low-density a-InGaZnO4 (ρ = 5.53 g/cm³), Zn atom (bonded to 4 O; 3.35 Å from the defect) at an O vacancy holding two H (charge +2; as one H on metal and a hydroxyl; the missing O was bonded to 1 In and 2 Ga; nearest metals Ga at 1.7 Å, In at 2.2 Å, Ga at 2.5 Å, Zn at 3.0 Å and Ga at 3.5 Å); LAK on r2SCAN geometries (remark: such values missed their lab check; a learned potential made the glass); ⁶⁷Zn quadrupole coupling constant (C_Q): -11.5 MHz